{"formula": "CaNi2Zn3", "sg": "P6/mmm, No. 191", "xc": "hybrid DFT (HSE06)", "remark": "doubtful", "near-Fermi-level density of states (DOS, window half-width ≈ 0.4 eV) [states/eV per atom]": 0.357}
{"formula": "Ta2NbMoB4", "sg": "Amm2", "case": "neutral H interstitial, 24-atom cell", "xc": "DFT-PBEsol", "near-Fermi-level density of states (DOS, window half-width ≈ 0.4 eV) [states/eV per atom]": 0.322}
{"formula": "La2Ir4InAs3", "sg": "P-4m2, No. 115", "case": "neutral helium at an interstitial site (He_i), supercell of 30 atoms", "xc": "DFT (r2SCAN)", "near-Fermi-level density of states (DOS, window half-width ≈ 0.4 eV) [states/eV per atom]": 0.452}
{"formula": "Zr10Ga6C", "sg": "P-31m", "case": "Ti substituting for Zr (site 3 of 3), 5% Ti", "xc": "hybrid DFT (HSE06)", "near-Fermi-level density of states (DOS, window half-width ≈ 0.4 eV) [states/eV per atom]": 0.565}
{"formula": "BaMn2As2O", "sg": "P4/mmm, No. 123", "case": "neutral missing arsenic atom (V_As), supercell of 24 atoms", "xc": "DFT (r2SCAN)", "near-Fermi-level density of states (DOS, window half-width ≈ 0.4 eV) [states/eV per atom]": 0.331, "M_tot per cell [Bohr magnetons]": 0.004, "max. atomic spin moment m_s [Bohr magnetons]": 3.927}
{"formula": "Co3TlInO8", "sg": "Cm, No. 8", "xc": "r2SCAN+rVV10", "near-Fermi-level density of states (DOS, window half-width ≈ 0.4 eV) [states/eV per atom]": 0.515, "spin polarization P close to the Fermi level [%]": -43.81, "max. atomic spin moment m_s [Bohr magnetons]": 0.321, "formation energy referenced to the C2/m phases of Co3In2O8 and Co3Tl2O8 [meV/atom]": 4.594}
{"formula": "Ti2TaSb", "sg": "P42/mmc", "case": "neutral Ti-on-Sb antisite, 32-atom cell", "xc": "rev-vdW-DF2", "near-Fermi-level density of states (DOS, window half-width ≈ 0.4 eV) [states/eV per atom]": 1.272}
{"formula": "AgInGa5", "sg": "P4/mmm, No. 123", "case": "palladium substitutional on silver (Pd_Ag), sublattice concentration 1/8", "xc": "hybrid DFT (HSE06)", "near-Fermi-level density of states (DOS, window half-width ≈ 0.4 eV) [states/eV per atom]": 0.315}
{"formula": "Ti5Se4", "sg": "I4/m, No. 87", "case": "bismuth substitutional on titanium (Bi_Ti) (7-fold site), x_Bi = 10%", "xc": "DFT (r2SCAN)", "near-Fermi-level density of states (DOS, window half-width ≈ 0.4 eV) [states/eV per atom]": 0.681}
{"formula": "VMo4GeSi2", "sg": "C2/c, No. 15", "case": "aluminum substitutional on germanium (Al_Ge), sublattice concentration 1/4", "xc": "BEEF-vdW", "near-Fermi-level density of states (DOS, window half-width ≈ 0.4 eV) [states/eV per atom]": 0.622}
{"formula": "Hf3Pd3Zn2", "sg": "P63/mcm", "xc": "r2SCAN-L", "remark": "doubtful: the average over energy may be far from the value at the Fermi level itself, and can even change the other way", "near-Fermi-level density of states (DOS, window half-width ≈ 0.4 eV) [states/eV per atom]": 0.629}
{"formula": "HfTi3Ni3Si5", "sg": "Pm", "case": "neutral Ti vacancy (next to 4 Ni, 6 Si and 2 Ti), 24-atom cell", "xc": "DFT-PBEsol", "near-Fermi-level density of states (DOS, window half-width ≈ 0.4 eV) [states/eV per atom]": 0.623}
{"formula": "La6Sb2AsTe3", "sg": "P-1, No. 2", "case": "potassium substitutional on lanthanum (K_La) (next to 2 As, 1 Sb and 3 Te), sublattice concentration 1/18", "xc": "hybrid DFT (HSE06)", "near-Fermi-level density of states (DOS, window half-width ≈ 0.4 eV) [states/eV per atom]": 0.315}
{"formula": "Pt2Cu3", "sg": "P4_2/m, No. 84", "case": "neutral missing platinum atom (V_Pt), supercell of 40 atoms", "xc": "optB88-vdW", "near-Fermi-level density of states (DOS, window half-width ≈ 0.4 eV) [states/eV per atom]": 0.601}
{"formula": "211 MAX phase Ta2AlC", "case": "manganese substitutional on tantalum (Mn_Ta), sublattice concentration 1/16", "xc": "HISS", "near-Fermi-level density of states (DOS, window half-width ≈ 0.4 eV) [states/eV per atom]": 0.231, "spin polarization P close to the Fermi level [%]": 4.39, "M_tot per cell [Bohr magnetons]": 4.045, "max. atomic spin moment m_s [Bohr magnetons]": 3.958}
{"formula": "Nb3MoCo8", "sg": "P3m1", "case": "Cu substituting for Co (site 4 of 4), 12.5% Cu", "xc": "DFT (r2SCAN)", "near-Fermi-level density of states (DOS, window half-width ≈ 0.4 eV) [states/eV per atom]": 0.969, "spin polarization P close to the Fermi level [%]": -19.73, "M_tot per cell [Bohr magnetons]": 13.44, "max. atomic spin moment m_s [Bohr magnetons]": 1.848}